Relaxed structures from a DFT study of an Al vacancy near the interface of pseudomorphic Al0.25Ga0.75N on GaN(0001)

They can include metastable forms and reference structures, such as a clean host or a free molecule. Learned potentials proposed many of the starting structures, and made any amorphous part.

A periodic cell (Al19Ga140N160, charge +2, net moment 1 μB), relaxed in HSE06:
319
Lattice="12.7344 0 0 0 11.0283 0 0 0 25.7721" pbc="T T T"
N 3.205 1.835 0.64
N 4.825 4.567 0.618
N 6.378 7.337 0.642
N 0.021 1.829 0.703
N 6.395 1.841 0.653
N 9.576 1.82 0.671
N 1.619 4.584 0.682
N 7.969 4.567 0.654
N 11.167 4.583 0.708
N 0.016 7.341 0.656
N 3.206 7.34 0.68
N 9.562 7.337 0.703
N 1.612 10.1 0.698
N 4.792 10.102 0.697
N 7.975 10.09 0.707
N 11.155 10.092 0.706
Ga 1.618 0.913 1.334
Ga 4.789 0.918 1.321
Ga 7.987 0.906 1.334
Ga 11.165 0.903 1.347
Ga 0.027 3.664 1.35
Ga 3.21 3.661 1.315
Ga 6.393 3.66 1.337
Ga 9.575 3.654 1.335
Ga 1.605 6.427 1.328
Ga 4.798 6.419 1.314
Ga 7.964 6.419 1.323
Ga 11.166 6.426 1.343
Ga 0.019 9.174 1.339
Ga 3.2 9.179 1.344
Ga 6.379 9.17 1.338
Ga 9.568 9.175 1.358
N 1.611 0.913 3.282
N 4.791 0.915 3.268
N 7.97 0.911 3.279
N 11.156 0.91 3.292
N 0.017 3.668 3.292
N 3.205 3.67 3.263
N 6.38 3.667 3.273
N 9.561 3.667 3.279
N 1.604 6.426 3.276
N 4.789 6.416 3.262
N 7.967 6.419 3.271
N 11.156 6.426 3.288
N 0.014 9.18 3.287
N 3.198 9.18 3.286
N 6.378 9.175 3.282
N 9.562 9.18 3.298
Ga 0.016 1.829 3.934
Ga 3.2 1.833 3.926
Ga 6.38 1.829 3.93
Ga 9.563 1.829 3.934
Ga 1.61 4.589 3.926
Ga 4.789 4.586 3.928
Ga 7.972 4.586 3.931
Ga 11.156 4.587 3.931
Ga 0.014 7.344 3.935
Ga 3.197 7.341 3.924
Ga 6.377 7.338 3.927
Ga 9.56 7.34 3.931
Ga 1.605 10.102 3.931
Ga 4.788 10.103 3.926
Ga 7.968 10.1 3.932
Ga 11.156 10.099 3.937
N 0.008 1.833 5.884
N 3.192 1.835 5.877
N 6.374 1.834 5.879
N 9.556 1.833 5.883
N 1.602 4.59 5.877
N 4.783 4.59 5.877
N 7.964 4.589 5.88
N 11.148 4.589 5.882
N 0.007 7.346 5.885
N 3.192 7.346 5.876
N 6.372 7.345 5.877
N 9.554 7.345 5.882
N 1.599 10.104 5.882
N 4.782 10.106 5.877
N 7.964 10.105 5.882
N 11.149 10.103 5.887
Ga 1.599 0.915 6.523
Ga 4.782 0.915 6.524
Ga 7.964 0.914 6.526
Ga 11.149 0.914 6.526
Ga 0.007 3.672 6.524
Ga 3.191 3.672 6.524
Ga 6.373 3.671 6.526
Ga 9.556 3.671 6.525
Ga 1.6 6.428 6.523
Ga 4.781 6.428 6.524
Ga 7.963 6.427 6.525
Ga 11.147 6.428 6.525
Ga 0.007 9.186 6.526
Ga 3.191 9.185 6.522
Ga 6.372 9.185 6.522
Ga 9.555 9.184 6.526
N 1.593 0.918 8.478
N 4.776 0.918 8.478
N 7.958 0.917 8.48
N 11.142 0.918 8.481
N 0 3.675 8.481
N 3.184 3.675 8.478
N 6.367 3.675 8.482
N 9.549 3.675 8.48
N 1.592 6.432 8.478
N 4.775 6.431 8.478
N 7.957 6.431 8.48
N 11.141 6.431 8.479
N 0 9.189 8.481
N 3.185 9.189 8.48
N 6.367 9.188 8.478
N 9.549 9.188 8.483
Ga -0.001 1.836 9.117
Ga 3.184 1.837 9.115
Ga 6.367 1.836 9.12
Ga 9.549 1.837 9.117
Ga 1.592 4.595 9.117
Ga 4.774 4.595 9.119
Ga 7.959 4.595 9.12
Ga 11.14 4.595 9.118
Ga 9.549 7.349 9.119
Ga 3.183 7.35 9.117
Ga 6.366 7.352 9.117
Ga 12.733 7.351 9.114
Ga 1.591 10.109 9.116
Ga 4.777 10.109 9.118
Ga 7.956 10.108 9.12
Ga 11.142 10.109 9.118
N 3.179 1.84 11.073
N 6.361 1.838 11.081
N 9.543 1.84 11.076
N 12.727 1.837 11.079
N 1.587 4.598 11.077
N 4.766 4.6 11.08
N 7.953 4.599 11.081
N 11.131 4.598 11.079
N 3.177 7.353 11.078
N 6.361 7.356 11.075
N 9.542 7.351 11.08
N 12.726 7.354 11.072
N 1.584 10.114 11.077
N 4.773 10.114 11.079
N 7.949 10.114 11.082
N 11.136 10.113 11.079
Ga 1.587 0.924 11.711
Ga 4.767 0.924 11.714
Ga 7.953 0.923 11.717
Ga 11.132 0.923 11.713
Ga 3.175 3.676 11.711
Ga 6.359 3.679 11.703
Ga 9.541 3.676 11.715
Ga 12.725 3.679 11.699
Ga 1.582 6.438 11.709
Ga 4.77 6.439 11.712
Ga 7.949 6.436 11.716
Ga 11.135 6.437 11.712
Ga 3.177 9.195 11.7
Ga 6.36 9.191 11.717
Ga 9.542 9.192 11.704
Ga 12.727 9.191 11.709
N 1.612 0.945 13.68
N 4.736 0.945 13.685
N 7.974 0.943 13.689
N 11.097 0.942 13.683
N 3.168 3.647 13.68
N 9.532 3.646 13.687
N 6.352 3.683 13.662
N 12.716 3.683 13.656
N 1.548 6.458 13.677
N 4.793 6.46 13.682
N 7.913 6.453 13.687
N 11.155 6.455 13.682
N 3.174 9.201 13.656
N 6.355 9.161 13.689
N 9.534 9.194 13.662
N 12.721 9.163 13.677
Al 3.173 1.845 14.277
Ga 6.355 1.849 14.294
Al 9.536 1.843 14.283
Ga 12.721 1.845 14.284
Ga 1.572 4.602 14.281
Ga 4.759 4.604 14.28
Ga 7.94 4.598 14.294
Ga 11.125 4.599 14.288
Ga 3.168 7.364 14.282
Al 6.354 7.358 14.281
Ga 9.533 7.357 14.293
Al 12.717 7.359 14.269
Ga 1.58 10.116 14.283
Ga 4.763 10.119 14.291
Ga 7.948 10.116 14.295
Ga 11.127 10.112 14.287
N 3.176 1.849 16.188
N 9.531 1.846 16.194
N 12.719 1.879 16.25
N 1.535 4.589 16.248
N 4.776 4.595 16.25
N 6.352 7.357 16.193
N 12.709 7.361 16.172
N 1.606 10.104 16.249
N 6.353 1.895 16.274
N 7.897 4.579 16.274
N 11.141 4.582 16.26
N 3.163 7.405 16.25
N 9.521 7.388 16.266
N 4.735 10.112 16.264
N 7.971 10.106 16.27
N 11.092 10.095 16.253
Ga 1.584 0.934 16.84
Ga 11.124 0.925 16.841
Ga 3.156 3.685 16.833
Al 6.322 3.7 16.846
Al 12.708 3.683 16.834
Ga 11.128 6.444 16.843
Ga 1.561 6.452 16.831
Ga 4.753 6.451 16.836
Al 3.168 9.21 16.838
Ga 6.351 9.19 16.85
Al 9.532 9.194 16.848
Ga 12.719 9.192 16.838
Ga 4.762 0.941 16.858
Ga 7.946 0.936 16.858
Ga 9.523 3.674 16.856
Ga 7.93 6.432 16.86
N 12.695 3.683 18.734
N 3.178 9.227 18.739
N 11.099 0.937 18.807
N 1.623 0.959 18.809
N 3.142 3.663 18.808
N 6.272 3.726 18.78
N 1.53 6.473 18.795
N 4.767 6.476 18.811
N 11.146 6.456 18.812
N 6.351 9.153 18.823
N 9.525 9.184 18.753
N 12.723 9.165 18.804
N 4.764 0.978 18.857
N 7.959 0.963 18.854
N 9.497 3.642 18.85
N 7.893 6.413 18.861
Al 9.552 1.83 19.412
Al 3.176 1.865 19.397
Ga 6.369 1.925 19.413
Ga 12.724 1.852 19.395
Ga 7.877 4.547 19.414
Ga 1.535 4.617 19.384
Ga 11.118 4.599 19.4
Al 6.337 7.35 19.403
Ga 9.522 7.347 19.41
Ga 3.141 7.398 19.386
Al 12.707 7.366 19.396
Ga 1.583 10.127 19.399
Ga 4.765 10.13 19.407
Ga 7.946 10.107 19.405
Ga 11.123 10.102 19.401
Ga 4.683 4.649 19.453
N 9.597 1.799 21.303
N 3.226 1.917 21.291
N 1.52 4.609 21.343
N 6.313 7.302 21.297
N 3.148 7.437 21.345
N 12.699 7.36 21.289
N 0.012 1.879 21.358
N 11.142 4.569 21.366
N 9.481 7.319 21.378
N 1.628 10.123 21.362
N 7.972 10.083 21.371
N 11.097 10.06 21.364
N 4.772 10.17 21.375
N 6.522 2.155 21.525
N 7.749 4.298 21.526
Ga 3.197 3.781 21.887
Ga 4.689 6.381 21.89
Ga 8.072 0.881 22.009
Ga 11.183 0.883 21.974
Ga 1.617 0.955 21.964
Ga 4.758 1.003 22.008
Ga 9.619 3.58 22.009
Al 12.731 3.675 21.964
Ga 7.867 6.412 22.012
Ga 11.132 6.43 21.975
Ga 1.554 6.466 21.951
Ga 0.006 9.185 21.965
Al 3.188 9.232 21.963
Ga 6.347 9.172 21.975
Al 9.54 9.152 21.97
N 6.783 3.429 22.132
N 6.544 3.568 23.519
N 3.204 9.189 23.85
N 1.658 0.941 23.912
N 4.771 0.94 23.925
N 8.049 0.896 23.933
N 11.143 0.916 23.923
N 3.223 3.639 23.85
N 9.606 3.599 23.934
N 0.028 3.665 23.852
N 4.823 6.423 23.852
N 7.929 6.423 23.928
N 11.19 6.439 23.923
N 1.568 6.451 23.904
N 0.02 9.144 23.917
N 6.378 9.128 23.918
N 9.566 9.162 23.856
Ga 0.028 1.833 24.534
Al 3.203 1.842 24.525
Ga 6.42 1.765 24.496
Ga 1.605 4.596 24.51
Ga 4.759 4.606 24.453
Ga 8.044 4.58 24.497
Ga 11.195 4.586 24.544
Al 0.014 7.349 24.537
Al 6.368 7.332 24.529
Ga 9.574 7.342 24.538
Ga 3.185 7.355 24.508
Ga 1.611 10.105 24.527
Ga 4.784 10.088 24.533
Ga 7.986 10.058 24.544
Ga 11.159 10.085 24.535
Al 9.602 1.803 24.566

A periodic cell (Al19Ga140N160, charge +2, net moment 1 μB), relaxed in HSE06:
319
Lattice="12.7344 0 0 0 11.0283 0 0 0 25.7721" pbc="T T T"
N 6.395 1.866 0.64
N 4.835 4.591 0.608
N 0.024 1.848 0.713
N 3.208 1.846 0.654
N 9.579 1.844 0.685
N 1.622 4.603 0.698
N 7.99 4.604 0.703
N 11.178 4.605 0.726
N 0.023 7.361 0.664
N 3.207 7.363 0.697
N 6.388 7.368 0.671
N 9.576 7.367 0.723
N 1.614 10.118 0.707
N 4.795 10.125 0.71
N 7.979 10.117 0.723
N 11.16 10.116 0.714
Ga 1.62 0.929 1.346
Ga 4.798 0.942 1.328
Ga 7.983 0.936 1.34
Ga 3.226 3.688 1.308
Ga 6.395 3.691 1.337
Ga 1.61 6.445 1.337
Ga 4.803 6.432 1.313
Ga 7.976 6.453 1.349
Ga 0.022 9.191 1.346
Ga 11.168 0.924 1.359
Ga 0.036 3.685 1.362
Ga 9.586 3.681 1.357
Ga 11.175 6.448 1.355
Ga 3.2 9.196 1.355
Ga 6.383 9.193 1.358
Ga 9.576 9.2 1.373
N 1.614 0.928 3.291
N 4.797 0.932 3.274
N 7.972 0.93 3.284
N 11.159 0.926 3.301
N 0.022 3.682 3.303
N 3.211 3.685 3.263
N 6.386 3.682 3.278
N 9.569 3.682 3.298
N 1.608 6.441 3.286
N 4.794 6.432 3.267
N 7.973 6.44 3.292
N 11.162 6.442 3.3
N 0.017 9.196 3.294
N 3.202 9.197 3.296
N 6.381 9.195 3.297
N 9.566 9.199 3.31
Ga 0.02 1.844 3.941
Ga 6.383 1.848 3.936
Ga 9.566 1.844 3.942
Ga 3.204 1.851 3.927
Ga 1.618 4.602 3.928
Ga 4.794 4.601 3.929
Ga 7.976 4.602 3.936
Ga 11.163 4.603 3.941
Ga 0.019 7.359 3.942
Ga 3.203 7.354 3.927
Ga 6.378 7.354 3.935
Ga 9.566 7.358 3.943
Ga 1.608 10.116 3.937
Ga 4.79 10.121 3.934
Ga 7.971 10.119 3.94
Ga 11.161 10.115 3.945
N 0.01 1.841 5.89
N 3.195 1.844 5.879
N 6.377 1.844 5.884
N 9.558 1.841 5.89
N 1.606 4.598 5.88
N 4.787 4.599 5.879
N 7.967 4.598 5.885
N 11.152 4.599 5.89
N 0.011 7.356 5.89
N 3.196 7.355 5.879
N 6.374 7.356 5.884
N 9.559 7.356 5.891
N 1.602 10.114 5.887
N 4.785 10.117 5.884
N 7.967 10.116 5.889
N 11.152 10.113 5.893
Ga 1.603 0.924 6.524
Ga 4.784 0.925 6.526
Ga 7.966 0.924 6.53
Ga 11.151 0.923 6.529
Ga 0.011 3.681 6.525
Ga 3.194 3.681 6.524
Ga 6.375 3.681 6.528
Ga 9.559 3.68 6.528
Ga 1.603 6.436 6.523
Ga 4.783 6.436 6.524
Ga 7.966 6.436 6.527
Ga 11.151 6.437 6.528
Ga 0.01 9.194 6.529
Ga 3.193 9.193 6.523
Ga 6.374 9.195 6.525
Ga 9.558 9.195 6.53
N 1.594 0.921 8.479
N 4.777 0.921 8.48
N 7.958 0.921 8.485
N 11.142 0.921 8.483
N 0.001 3.678 8.481
N 3.186 3.678 8.479
N 6.368 3.677 8.484
N 9.55 3.677 8.483
N 1.593 6.434 8.477
N 4.776 6.433 8.478
N 7.959 6.433 8.481
N 11.143 6.435 8.481
N 0 9.192 8.481
N 3.186 9.191 8.48
N 6.368 9.192 8.48
N 9.55 9.192 8.486
Ga 0 1.839 9.114
Ga 3.185 1.839 9.113
Ga 6.367 1.838 9.12
Ga 9.55 1.839 9.117
Ga 1.593 4.597 9.113
Ga 4.775 4.597 9.117
Ga 7.96 4.597 9.118
Ga 11.142 4.597 9.115
Ga 0 7.353 9.113
Ga 3.184 7.352 9.112
Ga 6.367 7.353 9.112
Ga 9.551 7.352 9.116
Ga 1.591 10.111 9.113
Ga 4.777 10.111 9.115
Ga 7.958 10.112 9.12
Ga 11.144 10.111 9.117
N 3.178 1.836 11.072
N 6.361 1.834 11.083
N 9.542 1.836 11.076
N 12.725 1.835 11.074
N 1.585 4.595 11.072
N 4.768 4.595 11.078
N 7.953 4.594 11.08
N 11.132 4.596 11.075
N 3.176 7.348 11.071
N 9.543 7.348 11.076
N 6.361 7.351 11.068
N 12.725 7.35 11.069
N 1.581 10.109 11.072
N 4.771 10.11 11.078
N 7.95 10.111 11.082
N 11.137 10.109 11.077
Ga 1.583 0.918 11.701
Ga 4.766 0.919 11.709
Ga 7.953 0.919 11.714
Ga 11.133 0.917 11.708
Ga 3.173 3.674 11.702
Ga 6.359 3.675 11.701
Ga 9.544 3.674 11.708
Ga 12.724 3.675 11.694
Ga 1.58 6.433 11.703
Ga 4.77 6.435 11.704
Ga 7.95 6.434 11.707
Ga 11.136 6.432 11.71
Ga 3.173 9.188 11.69
Ga 6.36 9.184 11.706
Ga 9.545 9.186 11.698
Ga 12.726 9.185 11.706
N 12.713 3.673 13.649
N 3.166 9.186 13.643
N 1.603 0.932 13.667
N 4.734 0.933 13.688
N 7.973 0.933 13.696
N 11.095 0.931 13.677
N 3.164 3.64 13.667
N 9.535 3.639 13.676
N 6.352 3.671 13.665
N 1.544 6.448 13.668
N 7.915 6.446 13.674
N 11.154 6.445 13.679
N 4.792 6.451 13.671
N 6.354 9.147 13.676
N 9.537 9.181 13.655
N 12.717 9.151 13.673
Al 3.158 1.838 14.252
Ga 6.351 1.838 14.286
Al 9.542 1.84 14.268
Ga 12.717 1.837 14.276
Ga 1.568 4.593 14.274
Ga 4.751 4.597 14.269
Ga 7.948 4.595 14.278
Ga 11.126 4.591 14.287
Ga 3.164 7.349 14.274
Al 6.355 7.343 14.272
Ga 9.533 7.345 14.291
Al 12.716 7.347 14.268
Ga 1.575 10.104 14.274
Ga 4.757 10.092 14.267
Ga 7.948 10.094 14.275
Ga 11.126 10.102 14.282
N 3.148 1.835 16.154
N 9.54 1.844 16.18
N 12.71 1.869 16.242
N 1.53 4.573 16.235
N 4.771 4.583 16.23
N 7.91 4.576 16.247
N 6.357 7.34 16.179
N 12.708 7.345 16.169
N 3.156 7.382 16.235
N 1.598 10.087 16.239
N 4.724 10.069 16.238
N 7.973 10.074 16.25
N 6.344 1.869 16.309
N 11.139 4.57 16.257
N 9.522 7.371 16.264
N 11.088 10.083 16.25
Ga 1.565 0.915 16.829
Ga 4.7 0.89 16.773
Ga 7.985 0.894 16.788
Ga 11.124 0.912 16.837
Ga 3.15 3.671 16.827
Al 6.333 3.723 16.802
Al 12.707 3.673 16.834
Ga 1.56 6.43 16.835
Ga 4.753 6.442 16.837
Ga 11.129 6.43 16.847
Al 3.151 9.176 16.828
Ga 6.348 9.164 16.836
Al 9.536 9.17 16.844
Ga 12.714 9.172 16.836
Ga 9.52 3.674 16.863
Ga 7.931 6.419 16.871
N 6.314 3.695 18.731
N 12.693 3.671 18.731
N 3.158 9.19 18.726
N 1.596 0.931 18.794
N 4.701 0.916 18.794
N 7.975 0.926 18.817
N 11.082 0.926 18.804
N 3.141 3.626 18.774
N 1.533 6.447 18.796
N 11.146 6.444 18.813
N 4.785 6.464 18.783
N 6.35 9.143 18.81
N 12.712 9.146 18.802
N 9.522 9.168 18.75
Ga 6.33 1.84 18.931
N 9.491 3.639 18.854
N 7.893 6.393 18.867
Al 3.142 1.849 19.372
Al 9.543 1.837 19.4
Ga 12.71 1.846 19.384
Ga 1.554 4.588 19.399
Ga 4.707 4.611 19.449
Ga 11.12 4.59 19.408
Al 6.336 7.333 19.413
Ga 9.521 7.327 19.42
Al 12.712 7.344 19.402
Ga 3.157 7.351 19.396
Ga 1.572 10.101 19.394
Ga 4.743 10.076 19.377
Ga 7.943 10.081 19.394
Ga 11.118 10.089 19.398
Ga 7.869 4.533 19.489
N 9.576 1.838 21.296
N 3.15 1.853 21.268
N 4.62 4.685 21.305
N 3.138 7.426 21.349
N 6.349 7.364 21.305
N 12.707 7.35 21.294
N 12.714 1.885 21.351
N 1.497 4.576 21.352
N 11.141 4.574 21.372
N 9.5 7.337 21.385
N 1.603 10.109 21.361
N 4.734 10.091 21.351
N 7.975 10.095 21.367
N 11.09 10.073 21.365
N 7.813 4.443 21.61
Ga 3.173 3.72 21.939
Ga 4.738 6.432 21.935
Ga 1.541 0.932 21.965
Ga 11.184 0.895 21.977
Ga 9.599 3.639 22.037
Al 12.716 3.685 21.974
Ga 1.57 6.431 21.951
Ga 7.879 6.433 22.041
Ga 11.139 6.432 21.983
Al 9.557 9.138 21.977
Al 3.135 9.171 21.967
Ga 6.352 9.172 21.991
Ga 12.727 9.168 21.97
Ga 4.44 0.776 22.063
Ga 8.252 0.792 22.085
N 6.932 3.497 22.248
N 6.604 3.699 23.618
N 8.04 0.933 23.94
N 11.134 0.94 23.925
N 1.652 0.952 23.914
N 4.776 0.969 23.9
N 3.218 3.644 23.899
N 0.031 3.68 23.864
N 1.575 6.463 23.912
N 4.833 6.486 23.9
N 11.195 6.462 23.934
N 0.016 9.159 23.923
N 3.202 9.216 23.855
N 6.381 9.167 23.931
N 9.566 9.201 23.863
N 9.621 3.635 23.963
N 7.949 6.489 23.968
Ga 4.811 4.627 24.402
Ga 0.026 1.857 24.546
Ga 6.421 1.87 24.472
Ga 1.618 4.609 24.525
Al 0.024 7.361 24.544
Ga 3.195 7.367 24.524
Ga 1.607 10.118 24.538
Ga 11.161 10.109 24.545
Al 3.188 1.876 24.55
Al 9.611 1.853 24.588
Ga 8.071 4.648 24.555
Ga 11.208 4.61 24.561
Al 6.376 7.365 24.559
Ga 9.587 7.377 24.557
Ga 4.79 10.097 24.557
Ga 7.982 10.079 24.571

A periodic cell (Al19Ga140N160, charge +1), relaxed in HSE06:
319
Lattice="12.7344 0 0 0 11.0283 0 0 0 25.7721" pbc="T T T"
N -0.001 1.841 0.716
N 3.182 1.838 0.677
N 6.366 1.83 0.726
N 9.551 1.838 0.678
N 1.588 4.595 0.716
N 4.768 4.6 0.724
N 7.965 4.6 0.726
N 11.145 4.595 0.717
N -0.001 7.352 0.669
N 3.181 7.356 0.716
N 6.366 7.354 0.677
N 9.552 7.356 0.716
N 1.592 10.109 0.715
N 4.771 10.106 0.717
N 7.961 10.106 0.717
N 11.14 10.109 0.715
Ga 1.592 0.92 1.348
Ga 11.14 0.92 1.349
Ga 1.584 6.437 1.347
Ga 11.149 6.437 1.347
Ga -0.001 9.184 1.345
Ga 4.763 0.917 1.355
Ga 7.969 0.917 1.355
Ga -0.001 3.675 1.362
Ga 3.175 3.669 1.354
Ga 6.367 3.677 1.354
Ga 9.558 3.669 1.354
Ga 4.777 6.444 1.353
Ga 7.956 6.445 1.354
Ga 3.179 9.191 1.361
Ga 6.366 9.187 1.351
Ga 9.553 9.191 1.361
N 1.592 0.92 3.299
N 4.771 0.92 3.302
N 7.96 0.92 3.302
N 11.14 0.92 3.299
N -0.001 3.676 3.307
N 3.182 3.674 3.301
N 6.366 3.677 3.301
N 9.551 3.674 3.302
N 1.589 6.435 3.298
N 4.776 6.436 3.301
N 7.956 6.436 3.302
N 11.143 6.435 3.298
N -0.001 9.188 3.297
N 3.182 9.191 3.307
N 6.366 9.189 3.3
N 9.55 9.191 3.307
Ga -0.001 1.838 3.941
Ga 3.181 1.838 3.945
Ga 6.366 1.838 3.94
Ga 9.551 1.838 3.946
Ga 1.591 4.597 3.942
Ga 4.774 4.596 3.94
Ga 7.959 4.596 3.94
Ga 11.142 4.597 3.942
Ga -0.001 7.353 3.943
Ga 3.181 7.352 3.942
Ga 6.366 7.354 3.946
Ga 9.551 7.352 3.942
Ga 1.589 10.11 3.94
Ga 4.774 10.109 3.943
Ga 7.958 10.109 3.943
Ga 11.143 10.11 3.94
N -0.001 1.838 5.893
N 3.182 1.839 5.894
N 6.366 1.839 5.891
N 9.55 1.839 5.895
N 1.591 4.596 5.893
N 4.774 4.596 5.891
N 7.958 4.596 5.891
N 11.141 4.596 5.893
N -0.001 7.353 5.893
N 3.182 7.352 5.892
N 6.366 7.353 5.895
N 9.55 7.352 5.893
N 1.59 10.11 5.892
N 4.774 10.11 5.893
N 7.957 10.11 5.893
N 11.142 10.11 5.892
Ga 1.59 0.919 6.53
Ga 4.775 0.92 6.53
Ga 7.957 0.92 6.53
Ga 11.142 0.919 6.53
Ga -0.001 3.677 6.53
Ga 3.183 3.677 6.53
Ga 6.366 3.677 6.53
Ga 9.549 3.677 6.53
Ga 1.591 6.434 6.53
Ga 4.774 6.433 6.53
Ga 7.958 6.433 6.53
Ga 11.141 6.434 6.53
Ga -0.001 9.191 6.53
Ga 3.182 9.191 6.53
Ga 6.366 9.191 6.532
Ga 9.55 9.191 6.53
N 1.59 0.92 8.483
N 4.774 0.92 8.483
N 7.957 0.92 8.483
N 11.141 0.919 8.483
N 3.182 3.677 8.483
N 6.366 3.677 8.485
N 9.549 3.677 8.483
N 12.733 3.677 8.485
N 1.591 6.434 8.483
N 4.774 6.433 8.483
N 7.958 6.433 8.483
N 11.141 6.434 8.483
N 3.182 9.191 8.485
N 6.366 9.191 8.484
N 9.549 9.191 8.485
N 12.733 9.191 8.482
Ga 3.182 1.839 9.116
Ga 6.366 1.838 9.119
Ga 9.549 1.839 9.116
Ga 12.733 1.837 9.118
Ga 1.592 4.596 9.119
Ga 4.773 4.596 9.119
Ga 7.959 4.596 9.119
Ga 11.14 4.596 9.119
Ga 3.182 7.352 9.119
Ga 6.366 7.353 9.117
Ga 9.549 7.352 9.119
Ga 12.733 7.353 9.116
Ga 1.589 10.11 9.118
Ga 4.775 10.111 9.118
Ga 7.957 10.111 9.119
Ga 11.143 10.11 9.118
N 3.182 1.839 11.07
N 6.366 1.837 11.076
N 9.549 1.839 11.07
N 12.733 1.836 11.074
N 1.593 4.597 11.075
N 4.772 4.597 11.076
N 7.96 4.597 11.076
N 11.139 4.597 11.075
N 3.182 7.35 11.075
N 6.366 7.353 11.07
N 9.549 7.35 11.075
N 12.733 7.353 11.069
N 1.588 10.111 11.074
N 4.776 10.112 11.075
N 7.955 10.112 11.075
N 11.144 10.111 11.074
Ga 1.591 0.92 11.708
Ga 4.772 0.921 11.709
Ga 7.959 0.921 11.709
Ga 11.14 0.92 11.708
Ga 3.182 3.675 11.709
Ga 6.366 3.677 11.699
Ga 9.549 3.675 11.709
Ga 12.733 3.676 11.697
Ga 1.588 6.435 11.708
Ga 4.775 6.435 11.709
Ga 7.956 6.435 11.709
Ga 11.143 6.435 11.708
Ga 3.181 9.191 11.697
Ga 6.366 9.189 11.707
Ga 9.55 9.191 11.697
Ga 12.733 9.189 11.709
N 12.732 3.676 13.646
N 3.181 9.191 13.646
N 9.55 9.191 13.647
N 1.619 0.937 13.67
N 4.744 0.937 13.672
N 7.987 0.937 13.672
N 11.112 0.936 13.67
N 3.182 3.643 13.672
N 9.549 3.643 13.672
N 6.365 3.677 13.651
N 1.559 6.452 13.67
N 4.803 6.451 13.673
N 7.928 6.451 13.673
N 11.172 6.452 13.67
N 6.365 9.157 13.669
N 12.732 9.156 13.671
Al 3.18 1.838 14.264
Ga 6.365 1.84 14.281
Al 9.551 1.838 14.265
Ga 12.733 1.84 14.281
Ga 1.587 4.596 14.279
Ga 4.774 4.596 14.281
Ga 7.957 4.596 14.281
Ga 11.144 4.596 14.279
Ga 3.179 7.356 14.28
Al 6.366 7.355 14.265
Ga 9.552 7.356 14.28
Al 12.733 7.354 14.269
Ga 1.59 10.109 14.282
Ga 4.772 10.107 14.279
Ga 7.959 10.107 14.279
Ga 11.14 10.109 14.282
N 3.178 1.837 16.161
N 9.553 1.837 16.162
N 6.365 1.873 16.248
N 12.732 1.874 16.242
N 1.557 4.58 16.239
N 4.803 4.58 16.248
N 7.927 4.579 16.248
N 11.173 4.58 16.239
N 3.178 7.389 16.239
N 6.366 7.358 16.162
N 9.552 7.389 16.24
N 12.733 7.353 16.168
N 1.619 10.093 16.242
N 4.742 10.09 16.24
N 7.988 10.09 16.24
N 11.112 10.093 16.242
Ga 1.594 0.922 16.838
Ga 4.759 0.919 16.827
Ga 7.972 0.92 16.827
Ga 11.136 0.922 16.838
Ga 3.173 3.665 16.826
Al 6.365 3.677 16.825
Ga 9.557 3.666 16.827
Al 12.732 3.676 16.834
Ga 1.582 6.438 16.838
Ga 4.779 6.448 16.827
Ga 7.951 6.447 16.827
Ga 11.149 6.438 16.839
Al 3.179 9.191 16.834
Ga 6.365 9.186 16.838
Al 9.552 9.192 16.834
Ga 12.732 9.182 16.84
N 6.364 3.678 18.748
N 12.732 3.675 18.73
N 3.179 9.192 18.731
N 9.551 9.192 18.731
N 1.62 0.937 18.802
N 4.732 0.936 18.789
N 7.998 0.937 18.79
N 11.11 0.938 18.802
N 3.174 3.633 18.788
N 9.555 3.634 18.789
N 1.558 6.451 18.802
N 4.807 6.464 18.789
N 7.923 6.463 18.789
N 11.172 6.451 18.802
N 6.365 9.159 18.803
N 12.732 9.152 18.802
Ga 6.365 1.837 19.343
Ga 4.77 4.599 19.341
Ga 7.959 4.598 19.343
Al 3.177 1.837 19.394
Al 9.553 1.837 19.395
Ga 12.732 1.846 19.399
Ga 1.58 4.591 19.396
Ga 11.15 4.591 19.396
Ga 3.178 7.364 19.396
Al 6.365 7.359 19.394
Ga 9.553 7.364 19.396
Al 12.732 7.352 19.401
Ga 1.593 10.106 19.4
Ga 4.762 10.105 19.396
Ga 7.968 10.105 19.396
Ga 11.137 10.106 19.4
N 6.364 1.574 21.276
N 3.173 1.834 21.295
N 9.557 1.835 21.295
N 4.547 4.728 21.272
N 8.183 4.729 21.276
N 6.366 7.362 21.295
N 12.733 7.353 21.295
N 12.733 1.878 21.363
N 1.542 4.579 21.36
N 11.189 4.579 21.361
N 3.166 7.402 21.361
N 9.566 7.404 21.361
N 1.616 10.094 21.363
N 4.729 10.073 21.362
N 8.001 10.075 21.363
N 11.115 10.094 21.363
Ga 1.582 0.916 21.972
Ga 4.704 0.887 21.995
Ga 8.027 0.889 21.996
Ga 11.149 0.917 21.972
Ga 3.122 3.635 21.994
Ga 9.609 3.635 21.996
Al 12.733 3.672 21.972
Ga 1.577 6.438 21.969
Ga 11.155 6.438 21.97
Ga 4.777 6.51 21.994
Ga 7.956 6.512 21.995
Al 3.163 9.192 21.972
Ga 6.365 9.197 21.971
Al 9.568 9.194 21.972
Ga 12.732 9.179 21.97
N 1.625 0.94 23.928
N 4.731 0.932 23.935
N 8.001 0.933 23.935
N 11.107 0.94 23.928
N 3.174 3.632 23.934
N 9.559 3.632 23.935
N -0.001 3.674 23.865
N 1.555 6.452 23.927
N 4.807 6.465 23.934
N 7.926 6.466 23.934
N 11.177 6.452 23.927
N 3.177 9.192 23.865
N 6.366 9.152 23.928
N 9.555 9.192 23.865
N 12.733 9.151 23.927
N 6.368 3.676 24.145
Ga -0.001 1.843 24.54
Ga 1.574 4.597 24.543
Ga 11.159 4.597 24.543
Al -0.001 7.355 24.544
Ga 3.168 7.366 24.543
Ga 9.564 7.367 24.543
Ga 1.59 10.108 24.538
Ga 4.763 10.093 24.544
Ga 7.969 10.093 24.544
Ga 11.142 10.109 24.539
Al 3.176 1.835 24.56
Ga 6.366 1.778 24.553
Al 9.557 1.835 24.561
Ga 4.724 4.625 24.55
Ga 8.01 4.626 24.553
Al 6.366 7.358 24.559
